Compound; Symmetry; System; lab value; Theory; Remark; Result
trigonal TaMoS2Se2; P3m1, No. 156; substitutional P on the S site (PS) (next to 3 Ta), on 1 of 8 sublattice sites; -; PBE+D3(BJ); -; energy of substitution 2.01 eV
hexagonal ReNbSi; P-62m, No. 189; (10-10)-oriented surface, 17.9 Å thick; -; AM05; -; D(E) averaged from about 0.2 eV below to about 0.2 eV above EF 0.558 states/eV per atom
rock salt scandium nitride; Fm-3m, No. 225; (001)-oriented surface, 9.0 Å thick; -; r²SCAN; doubtful: it includes the strain energy of another functional's geometry; γ_surf 1.38 J/m²
trigonal potassium hexafluorogermanate; -; -; refractive index 1.381 (single crystal, at 589 nm, along c); GGA-PBEsol; -; "relative permittivity εr (electronic contribution, averaged over directions) 2.103; zero-frequency electronic refractive index (directional average) 1.450; birefringence (ne − no) -0.014"
Hf2ZrSe3S2Te; -; sheet; -; DFT-LDA; doubtful: it includes the strain energy of another functional's geometry; mixing energy relative to isostructural Hf2ZrS5Te and Hf2ZrSe5Te sheets -2.739 meV atom⁻¹
monoclinic Al3As2Sb; Cm, No. 8; -; -; GGA-PBE; -; "a-axis lattice constant 7.220 angstrom; unit cell dimension b 12.51 angstrom; unit-cell parameter c 4.169 angstrom"
RuNiAl2; P4/mmm; (110) surface, 6.3 Å film; -; GGA-PBEsol; -; "⟨dNN⟩ 2.490 angstrom; vertical distance between the film's topmost and bottommost nuclei 4.235 angstrom; minimum distance between any two atoms 2.415 angstrom"
InGaTe2; R-3m; (11-20) surface, 6.3 Å film; -; PW91; -; vacuum work function 4.29 eV
monoclinic Ti3CN2; C2/m, No. 12; (100)-oriented surface, 4.5 Å thick; -; r²SCAN; -; D(E) averaged from about 0.2 eV below to about 0.2 eV above EF 0.399 states/eV per atom
monoclinic Sn2Ca2SiGeO10; C2, No. 5; -; -; SevenNet-0 (machine-learned potential); -; V/N 13.0 Å³ per atom
hexagonal Co2AsI; P-6m2, No. 187; (11-20)-oriented surface, 7.2 Å thick; -; GGA-PBE; -; D(E) averaged from about 0.2 eV below to about 0.2 eV above EF 1.214 states/eV per atom
α-bismuth oxide; P21/c, No. 14; (010)-oriented surface, 16.2 Å thick; bulk Bi2O3 (α, monoclinic, P21/c): band gap 2.85 eV; rSCAN; -; calculated band gap 2.44 eV